{"formula": "FrNa3I4", "sg": "Cmmm", "xc": "r²SCAN+D3(BJ)-ATM", "static dielectric constant ε_0": 12.4}
{"formula": "SrCu4In", "sg": "F-43m", "xc": "PBEsol", "B_0 [GPa]": 90}